According to transition-state theory with Eckart tunneling on ωB97M-V//ωB97X-D3(BJ), the gas-phase oxidative addition MoCp2 + Si2H6 → Mo(SiH3)2Cp2 (remark: this method missed its lab check on rates; needs a change of spin, so may be far slower; may be far slower at low pressure; a path in another spin may be far faster) has a log10 of the reactive fraction of collisions (spin-triplet route, 100 °C, infinite-pressure limit) of -12.2, a log10 of the reactive fraction of collisions (spin-triplet route, 200 °C, infinite-pressure limit) of -10.7, a log10 of the reactive fraction of collisions (spin-triplet route, 300 °C, infinite-pressure limit) of -9.7 and a log10 of the reactive fraction of collisions (spin-triplet route, 400 °C, infinite-pressure limit) of -9.0.